## Au1 O1 Rb1 (space group I4/mmm, tetragonal)
HSE06 results
electronic permittivity: 3.48
refractive index: 1.87
birefringence: 0.217
reflectance below the gap: 0.091
electronic polarisability: 7.81 Å³ per formula unit

## Ho3 La1 S6 (space group P2₁/m, monoclinic)
r2SCAN results
electronic permittivity: 6.29
ionic permittivity: 9.61
refractive index: 2.51
birefringence: 0.042
reflectance below the gap: 0.185
electronic polarisability: 36.1 Å³ per formula unit

## β-BaVSi₂O₇
HSE06 results
electronic permittivity: 3.04
refractive index: 1.74
birefringence: 0.017
reflectance below the gap: 0.073
electronic polarisability: 13.8 Å³ per formula unit
experiment: BaVSi2O7 (suzukiite): refractive index = 1.739 (at 589 nm, single value)

## O6 Rb1 Te2 Y1 (space group Pnma, orthorhombic)
r2SCAN results
electronic permittivity: 3.32
ionic permittivity: 5.53
refractive index: 1.82
birefringence: 0.086
reflectance below the gap: 0.085
electronic polarisability: 18.9 Å³ per formula unit

## MgGa2TeSe3 (space group P1)
HSE06 results
electronic permittivity: 6.19
refractive index: 2.49
birefringence: 0.071
reflectance below the gap: 0.182
electronic polarisability: 28.4 Å³ per formula unit

## BaTm2S4 (space group Pnma)
r2SCAN and r2SCAN+rVV10 results
electronic permittivity: 5.52
ionic permittivity: 8.18
refractive index: 2.35
birefringence: 0.061
reflectance below the gap: 0.162
electronic polarisability: 24.7 Å³ per formula unit

## F2 O6 P2 Te1 (space group P-3, trigonal)
HSE06 results
electronic permittivity: 2.91
refractive index: 1.71
birefringence: 0.188
reflectance below the gap: 0.068
electronic polarisability: 14.4 Å³ per formula unit

## Au2 F8 Ni1 (space group P2₁/c, monoclinic)
HSE06 results
electronic permittivity: 2.73
refractive index: 1.65
birefringence: 0.210
reflectance below the gap: 0.060
electronic polarisability: 13.2 Å³ per formula unit

## kukharenkoite-(La) (Ba₂La(CO₃)₃F)
r2SCAN results
electronic permittivity: 2.93
ionic permittivity: 6.61
refractive index: 1.71
birefringence: 0.155
reflectance below the gap: 0.069
electronic polarisability: 20.4 Å³ per formula unit

## Ca6 N2 Te3 (space group R-3c, rhombohedral)
HSE06 results
electronic permittivity: 5.81
refractive index: 2.41
birefringence: 0.056
reflectance below the gap: 0.171
electronic polarisability: 39.7 Å³ per formula unit

## La2 O6 Rh1 Zn1 (space group P2₁/c, monoclinic)
PBEsol+U results
electronic permittivity: 8.58
ionic permittivity: 17.6
refractive index: 2.93
birefringence: 0.275
reflectance below the gap: 0.241
electronic polarisability: 21.0 Å³ per formula unit

## Rb2Pd3S4 (space group Fddd)
r2SCAN results
electronic permittivity: 5.95
ionic permittivity: 3.58
refractive index: 2.44
birefringence: 0.517
reflectance below the gap: 0.175
electronic polarisability: 33.4 Å³ per formula unit